Computed values

1. Zr2Ta2WC5 (Cm, #8), neutral vacancy on the Zr sublattice (site 2 of 2), periodic cell with 30 atoms: PBEsol density of states within about 0.4 eV of the Fermi level 0.267 states/eV per atom
2. FeRhNi6 (P4/mmm), neutral Fe vacancy, 32-atom cell: r²SCAN+rVV10 density of states within about 0.4 eV of the Fermi level 0.967 states/eV per atom, spin polarisation near the Fermi level -68.17 %, net spin moment of the cell 32.2 μB, largest spin moment on one atom 3.219 μB
3. IrCo3Si2 (Pmc21, #26): HSE06 density of states within about 0.4 eV of the Fermi level 0.215 states/eV per atom, spin polarisation near the Fermi level 0.76 %, largest spin moment on one atom 1.805 μB
4. MgZnSn (Cmc21, #36): r²SCAN+rVV10 (remark: doubtful) density of states within about 0.4 eV of the Fermi level 0.212 states/eV per atom
5. Sc4As3Te (P63/mmc, #194), Pb replacing As (site 1 of 2), 1 out of 18: r²SCAN+rVV10 density of states within about 0.4 eV of the Fermi level 0.284 states/eV per atom
6. Sc4Co3RuC8 (I-42m): r²SCAN+rVV10 density of states within about 0.4 eV of the Fermi level 0.350 states/eV per atom, energy of mixing from ScRuC2 and ScCoC2 in the P4/nmm structure 5.167 meV/atom
7. TaNb4Mo5 (P4/mmm), neutral Nb-on-Ta antisite, 40-atom cell: BEEF-vdW density of states within about 0.4 eV of the Fermi level 0.741 states/eV per atom
8. Ti3TaS2Te5Se (Pm, #6): LDA density of states within about 0.4 eV of the Fermi level 0.558 states/eV per atom
9. Ba4BiSe2 (I41/amd, #141): optB88-vdW density of states within about 0.4 eV of the Fermi level 0.674 states/eV per atom
10. Ir2Al3 (P-3m1, #164), neutral Ir interstitial, periodic cell with 45 atoms: PBEsol density of states within about 0.4 eV of the Fermi level 0.440 states/eV per atom
11. ScTe (P63/mmc, #194), Zr replacing Sc, 1 out of 16: PBEsol density of states within about 0.4 eV of the Fermi level 0.687 states/eV per atom
12. LaIr2SnSb (Cmme, #67), In replacing Sn, 1 out of 6: HSE06 density of states within about 0.4 eV of the Fermi level 0.412 states/eV per atom